Simulation summary

With DFT (PBE), we obtain for the (001) surface of CrB-type CaSi (Cmcm) (3.9 Å film) a γ_surf of 0.90 J/m2.
With PET-MAD-S 1.6 (machine-learned potential), we obtain for Tl3NSeS2 (Cm) (remark: doubtful: it relaxed to a cell whose proportions differ from the given one's by over 8%) an average volume per atom of 24.8 Å³/atom.
Calculations on a sheet of In4Te2SeS (Pm) (thickness 1 layer) with r2SCAN+SOC yield a direction-averaged hole mass mh (harmonic mean) of 0.315 m_e.
Calculations on Br on a lattice site in trigonal Se (1 out of 27) with r2SCAN+D4 (remark: doubtful: it includes the strain energy of another functional's geometry) yield an energy of substitution of 0.70 eV.